{"formula": "rhombohedral AuInSn", "sg": "R-3m", "xc": "r²SCAN", "E_form [eV/atom]": -0.19}
{"formula": "hexagonal Pd6Si2Ge", "sg": "P-6", "xc": "GGA-PBEsol", "E_form [eV/atom]": -0.71}